RaBaSb in I4/mmm by r²SCAN+rVV10 => mean atomic volume 45.0 Å³ per atom